Computed values

TaOI2 in C2/m; r2SCAN+rVV10; density: 6.97 g/cm³; energy above competing phases: -15 meV/atom; cohesive energy: 5.00 eV/atom
tetragonal RbScCl$_2$F$_2$ in P4/mmm; DFT (r2SCAN); density: 2.83 g/cm³
rhombohedral Sr$_2$Rh$_3$As in R-3m; DFT-PBE; density: 8.01 g/cm³; energy above competing phases: 10 meV/atom; cohesive energy: 4.41 eV/atom; states at Fermi level: 0.53 per eV per atom
trigonal RhBe$_3$ in P-3m1; DFT (r2SCAN); density: 5.74 g/cm³; energy above competing phases: 28 meV/atom; states at Fermi level: 0.23 per eV per atom
cubic NaSrGaH$_6$ in F-43m; r2SCAN+rVV10; density: 2.29 g/cm³; energy above competing phases: 282 meV/atom; cohesive energy: 2.29 eV/atom
cubic NiBeSi in F-43m; DFT (r2SCAN); density: 4.50 g/cm³; cohesive energy: 4.62 eV/atom; states at Fermi level: 0.382 per eV per atom
rhombohedral Li$_5$Mg$_2$N$_3$ in R3m; DFT (r2SCAN); density: 2.01 g/cm³; energy above competing phases: 31 meV/atom; cohesive energy: 3.18 eV/atom
tetragonal As$_2$O$_3$Te$_2$Cl$_8$ in I4$_1$/amd; r2SCAN+rVV10; density: 3.11 g/cm³; energy above competing phases: 35 meV/atom; cohesive energy: 2.95 eV/atom
tetragonal Cs$_2$Ag$_2$TiS$_4$ in P4$_2$/mcm; r2SCAN+rVV10; density: 4.46 g/cm³; energy above competing phases: -53 meV/atom; cohesive energy: 3.99 eV/atom
trigonal Ag$_2$ZrCl$_6$ in P-31m; r2SCAN+D4; density: 3.98 g/cm³; energy above competing phases: -6 meV/atom
ZrCoAs in F-43m; DFT (r2SCAN); density: 7.65 g/cm³; energy above competing phases: -3 meV/atom; cohesive energy: 5.32 eV/atom
defect chalcopyrite CdGa$_2$Se$_4$ in I-4; r2SCAN+D4; density: 5.26 g/cm³; energy above competing phases: -19 meV/atom; vs measured: density = 5.32 g/cm³ (defect chalcopyrite)